DFT results

According to optB86b-vdW, Al2Ga2SnAs2Se (space group C2) has an average electron effective mass of 0.06 mₑ.
At the DFT-PBEsol level, BeHgSn2As4 (space group I-42m) shows an arithmetic mean of the Voigt and Reuss shear moduli of 31.91 GPa, a Hill-averaged Young's modulus of 81.62 GPa, an elastic constant C11 of 92.21 GPa, an elastic constant C12 of 46.91 GPa, an elastic constant C13 of 47.18 GPa and an elastic constant C33 of 86.90 GPa.
According to DFT-r2SCAN, Ga5Al2P3Sb4 (space group R3m) (+3% biaxial strain in the (0001) plane) has an atomic volume of 26.3 Å³/atom.
At the DFT-PBEsol level, AcGaF6 (space group R-3m) shows an arithmetic mean of the Voigt and Reuss shear moduli of 41.35 GPa, a Hill-averaged Young's modulus of 110.1 GPa, an elastic constant C11 of 163.0 GPa, an elastic constant C12 of 82.99 GPa and an elastic constant C13 of 66.16 GPa.
According to DFT-r2SCAN, NbNi3 (space group Pmmn) (+1.6% biaxial strain in the (010) plane) has a mean density of states in a window of roughly ±0.2 eV centred on EF of 0.625 states/eV per atom, a strain energy per atom of 7.871 meV per atom and a mean in-plane stress σ∥ (positive = tensile) of 6.432 GPa.
According to optB88-vdW, PtTe (space group R3m) has a mean density of states in a window of roughly ±0.2 eV centred on EF of 0.484 states/eV per atom.
According to DFT-r2SCAN, In3Al3P5Bi (space group Cm) (remark: without LO-TO splitting) has a top zone-centre optical mode of 428 1/cm.
At the DFT-HSE06 level, Sn (space group Pm-3n) shows a mean density of states in a window of roughly ±0.2 eV centred on EF of 0.496 states/eV per atom.
At the SG4 level, CdIn2GeSb2As2 (space group Fmm2) shows a transverse sound velocity vt of the polycrystalline aggregate of 1.962 km/s and a θD from the mean sound velocity of 211.5 K.
At the DFT-r2SCAN level, Mg2AgInSe4 (space group I-42m) (at 4 GPa) shows a calculated bandgap energy of 1.90 eV.
According to PBEsol+D3(BJ), Mg2HgZn3O6 (space group P3m1) (remark: doubtful: the gap is so narrow that the bands may be crossed or inverted) has a calculated bandgap energy of 0.04 eV.
According to DFT-PBEsol, Sc2CdGa3 (space group P3m1) has a wavenumber of the lowest-lying optical phonon at the Brillouin zone centre (negative if imaginary) of 92.50 1/cm, a phonon-induced electrical resistivity parallel to the basal plane at 300 K of 31.02 μΩ cm, a ρph(300 K) along c of 109.7 μΩ cm, a total EPC strength λ of 0.381 and an electronic mean free path ℓ at 300 K of 5.479 nm.
According to DFT-r2SCAN, hexagonal Mn3Ge (space group P63/mmc) has a mean density of states in a window of roughly ±0.2 eV centred on EF of 0.725 states/eV per atom, a degree of spin polarisation around EF of -26.16 % and a maximum local spin moment of 3.565 μB. When it is measured, the ordered moment is 2 μB (hexagonal, for Mn, neutron diffraction).
At the DFT-PBEsol level, SrGa2O4 (space group Fd-3m) (on the lattice of SrSc2O4) (remark: without LO-TO splitting) shows a top zone-centre optical mode of 607 1/cm.
At the DFT-r2SCAN level, Ba2Rh2Si3Ge3 (space group C2) (-1.5% uniaxial strain along [001]) shows an a of 6.275 Å, a b-axis length of 10.44 Å, a c-axis length of 6.171 Å, a crystallographic density Dx of 6.433 g cm⁻³, a mean distance to the closest neighbouring atom of 2.623 Å and a minimum first-shell coordination distance d_min of Si of 2.388 Å.
According to DFT (LDA), AlPO4 (space group I-4) has a calculated bandgap energy of 5.73 eV. Experimentally, AlPO4 (phase not stated) has an optical gap of 8.1 eV.